Simulation summary

When IrSe3 in P-1, triclinic (no spin) is calculated with r2SCAN+rVV10, the mass density is 8.92 g/cm³, the cohesive energy (E_coh) is 4.27 eV atom⁻¹ and the total DOS at the Fermi energy is 0.192 per eV per atom.
When CrFe3Ru4 in Pmm2, orthorhombic (no spin) is calculated with DFT-r2SCAN, the mass density is 10.84 g/cm³, the cohesive energy (E_coh) is 5.03 eV atom⁻¹ and the total DOS at the Fermi energy is 0.899 per eV per atom.
When LaO5RuSi in P2_1, monoclinic is calculated with DFT-r2SCAN, the mass density is 6.05 g/cm³, the E_hull (compound itself excluded from the hull) is 115 meV/atom and the cohesive energy (E_coh) is 6.26 eV atom⁻¹.
We ran DFT-r2SCAN on BCW in Pnma, orthorhombic and found that its mass density is 12.78 g/cm³, its E_hull (compound itself excluded from the hull) is 329 meV/atom, its cohesive energy (E_coh) is 7.18 eV atom⁻¹ and its total DOS at the Fermi energy is 0.25 per eV per atom.
When Li6TiSi in Cmcm is calculated with DFT-r2SCAN, the mass density is 1.38 g/cm³, the E_hull (compound itself excluded from the hull) is 98 meV/atom, the cohesive energy (E_coh) is 2.48 eV atom⁻¹ and the total DOS at the Fermi energy is 0.38 per eV per atom.
When InMgPdSb3 in P3m1, trigonal is calculated with r2SCAN+rVV10, the mass density is 6.32 g/cm³, the E_hull (compound itself excluded from the hull) is 23 meV/atom, the cohesive energy (E_coh) is 3.25 eV atom⁻¹ and the total DOS at the Fermi energy is 0.26 per eV per atom.
When Gd2Mg2O5 in P-3m1, trigonal is calculated with DFT-r2SCAN, the mass density is 6.30 g/cm³, the E_hull (compound itself excluded from the hull) is 70 meV/atom and the cohesive energy (E_coh) is 6.17 eV atom⁻¹.
When Cu6InP3 in R3m, rhombohedral is calculated with r2SCAN+rVV10, the mass density is 6.62 g/cm³, the E_hull (compound itself excluded from the hull) is 107 meV/atom, the cohesive energy (E_coh) is 3.84 eV atom⁻¹ and the total DOS at the Fermi energy is 0.16 per eV per atom.
We ran DFT-r2SCAN on Ba2Ge2NiP5 in P-1, triclinic and found that its mass density is 4.49 g/cm³, its E_hull (compound itself excluded from the hull) is 110 meV/atom, its cohesive energy (E_coh) is 3.96 eV atom⁻¹ and its total DOS at the Fermi energy is 0.25 per eV per atom.
When Mg4Si2O7(NH2)(OH) in Cm is calculated with r2SCAN+rVV10, the mass density is 2.15 g/cm³, the E_hull (compound itself excluded from the hull) is 101 meV/atom and the cohesive energy (E_coh) is 5.27 eV atom⁻¹.
We ran DFT-r2SCAN on O8Ra3Si2Sr in P-3m1, trigonal and found that its mass density is 6.70 g/cm³, its E_hull (compound itself excluded from the hull) is 19 meV/atom and its cohesive energy (E_coh) is 5.91 eV atom⁻¹.
We ran DFT-r2SCAN on NbOs3Si2Zr3 in P-62m, hexagonal and found that its mass density is 10.81 g/cm³, its cohesive energy (E_coh) is 7.04 eV atom⁻¹ and its total DOS at the Fermi energy is 0.601 per eV per atom.
When CuFeLa2O5 in P-6m2, hexagonal is calculated with r2SCAN+U, the mass density is 5.50 g/cm³ and the E_hull (compound itself excluded from the hull) is 87 meV/atom.
When BiNbO5Sr in Pnma, orthorhombic is calculated with DFT-r2SCAN, the mass density is 6.85 g/cm³, the E_hull (compound itself excluded from the hull) is 15 meV/atom and the cohesive energy (E_coh) is 5.68 eV atom⁻¹.
We ran DFT-r2SCAN on CoFeMn in P-3m1, trigonal and found that its mass density is 7.80 g/cm³, its cohesive energy (E_coh) is 4.24 eV atom⁻¹ and its total DOS at the Fermi energy is 0.77 per eV per atom.
We ran r2SCAN+rVV10 on Rh2S6SiZn in Imma, orthorhombic and found that its mass density is 4.65 g/cm³, its E_hull (compound itself excluded from the hull) is -8 meV/atom and its cohesive energy (E_coh) is 4.41 eV atom⁻¹.